Computed values

compound; space group; system; method; remark; workfunction [eV]
intermetallic IrNiCuAl; -; film, in (110) orientation,, approximately 8 Å thick, with Pt on the outermost Al sites; vdW-DF-C09; -; 5.2
HfGe2BiO8 (100); No. 119; 10.2 Å thick film; mBEEF; -; 7.2
Ca2RhZn3; -; (10-10) film, about 9 Å thick (on the ordered crystal's own axes), with Sr for the outermost Ca; HSE06; -; 2.3
Ti2Co; -; (001) film, about 10 Å thick ({100} on the underlying cubic axes); MS-PBEl; doubtful; 3.7
ordered Ta0.5Nb0.5Co (010); No. 11; 3.9 Å thick film; vdW-DF2; -; 4.2
W4Ir5Zn; P4/mmm; (101) surface, 11.0 Å film; HSE06; -; 4.4
intermetallic Sc4FeCo3; -; film, in (100) orientation,, slab thickness ca. 9 Å, Miller indices {110} in the underlying cubic lattice, Ni substitution at the outermost Co positions; r²SCAN; doubtful; 4.0
AuCuF6; P21/c; (010) surface, 13.8 Å film; PBEsol; -; 8.5